compound	space group	case	theory	remark	result
(10-10)-oriented Zr3N surface	No. 167	t_film = 8.1 Å	HSE06 hybrid DFT	-	density of states within about 0.2 eV of the Fermi level 0.547 states/eV per atom
V4Fe5Ga	P4/mmm	-	r2SCAN meta-GGA	doubtful	density of states within about 0.2 eV of the Fermi level 0.632 states/eV per atom; spin polarisation near the Fermi level 54.82 %; largest spin moment on one atom 1.869 μB
(100)-oriented Au5Cu4Ga2 surface	No. 12	t_film = 8.6 Å	DFT (PBEsol)	-	density of states within about 0.2 eV of the Fermi level 0.308 states/eV per atom
(110)-oriented Mn2Fe3Pt2Ni3 surface	No. 99	t_film = 5.5 Å	r2SCAN+rVV10	not the ground state; doubtful	density of states within about 0.2 eV of the Fermi level 0.585 states/eV per atom; spin polarisation near the Fermi level -32.68 %
(110)-oriented ErTl surface	No. 221	t_film = 5.3 Å	DFT (PBEsol)	doubtful	density of states within about 0.2 eV of the Fermi level 4.205 states/eV per atom
C40 NbSi2	P6222	(0001) surface, 6.6 Å film	r2SCAN+rVV10	-	density of states within about 0.2 eV of the Fermi level 0.820 states/eV per atom
(001)-oriented CaIrInGa2Al surface	No. 51	t_film = 7.1 Å	DFT (PBEsol)	-	density of states within about 0.2 eV of the Fermi level 0.804 states/eV per atom
Hf5MnRh4	P4/mmm	(110) surface, 9.0 Å film	DFT-LDA	-	density of states within about 0.2 eV of the Fermi level 0.741 states/eV per atom; spin polarisation near the Fermi level -24.05 %; largest spin moment on one atom 1.622 μB
(001)-oriented VMo2 surface	No. 12	t_film = 4.4 Å	DFT-LDA	-	density of states within about 0.2 eV of the Fermi level 1.419 states/eV per atom
(110)-oriented TaPdZn2 surface	No. 123	t_film = 10.1 Å	DFT (PBEsol)	-	density of states within about 0.2 eV of the Fermi level 0.591 states/eV per atom
In8Al	-	film, in (100) orientation,, thickness ≈ 10 Å, Ga substituted for the outermost In	WC	-	density of states within about 0.2 eV of the Fermi level 0.461 states/eV per atom
(010)-oriented ScTa2Ru surface	No. 71	t_film = 6.7 Å	HSE06 hybrid DFT	-	density of states within about 0.2 eV of the Fermi level 0.801 states/eV per atom
(010)-oriented Co6Al5Ge surface	No. 65	t_film = 18.0 Å	r2SCAN meta-GGA	-	density of states within about 0.2 eV of the Fermi level 0.385 states/eV per atom; spin polarisation near the Fermi level 25.51 %; largest spin moment on one atom 1.123 μB
(10-10)-oriented PtCu2 surface	No. 164	t_film = 4.6 Å	DFT (PBEsol)	-	density of states within about 0.2 eV of the Fermi level 0.633 states/eV per atom
Ta5Fe	No. 123	-	AM05	-	density of states within about 0.2 eV of the Fermi level 0.848 states/eV per atom; spin polarisation near the Fermi level 5.91 %; largest spin moment on one atom 0.810 μB
(001)-oriented Pd2Te surface	No. 139	t_film = 16.5 Å	DFT (PBEsol)	-	density of states within about 0.2 eV of the Fermi level 0.544 states/eV per atom